Formula & Symmetry & Theory & Result \\
\hline
VMoP2 & Imm2 & r²SCAN & interband imaginary permittivity ε″ at 3 eV 13; interband imaginary permittivity ε″ at 5 eV 14 \\
AgAl$_{2}$CaZn$_{2}$ & P-3m1 & r²SCAN & interband imaginary permittivity ε″ at 3 eV 14; interband imaginary permittivity ε″ at 5 eV 4.3 \\
TaNiSe5 & Cmcm & r2SCAN+rVV10 & interband imaginary permittivity ε″ at 3 eV 7.1; interband imaginary permittivity ε″ at 5 eV 7.9 \\
UB4 & P4/mbm & r²SCAN & interband imaginary permittivity ε″ at 0.5 eV 33; interband imaginary permittivity ε″ at 0.75 eV 52; interband imaginary permittivity ε″ at 1 eV 45; interband imaginary permittivity ε″ at 1.25 eV 38; interband imaginary permittivity ε″ at 1.5 eV 27; interband imaginary permittivity ε″ at 2 eV 17 \\